First-principles data

Q: What does r²SCAN+rVV10 on rescaled rev-vdW-DF2 geometries give for Nb_Si in CoSi(100) (Co/Si-terminated, site depth 3.0 Å) (remark: the same calculation in rev-vdW-DF2 missed its lab check on pure metals; the slab may have a lower magnetic state; the clean slab may be magnetic)?
A: The substitution energy (Nb taken from solid Nb, Si returned to solid Si) is 1.50 eV.

Task: estimate the PBE0-D3(BJ)/SMD//B3LYP-D4 result for the aqueous cleavage of the Si-C bond of Si(OH)3-CH2SiH3 (a cluster model of SiC or SiCO) by HF (1 further explicit water, etchant at 1 mol/L, dissociative path) (remark: this method missed its lab check).
Answer: Gibbs energy of the reactant complex relative to the separated reactants (25 °C) 17.8 kJ/mol, Gibbs energy of the first transition state relative to the separated reactants (Si-C breaks and 2 H transfers, 25 °C) 157.5 kJ/mol, Gibbs energy of the intermediate relative to the separated reactants (with the bond broken and nothing in its place, 25 °C) 118.3 kJ/mol, Gibbs energy of the second transition state relative to the separated reactants (Si-F forms and 2 H transfers, 25 °C) 149.7 kJ/mol and Gibbs energy of the product complex relative to the separated reactants (25 °C) -73.6 kJ/mol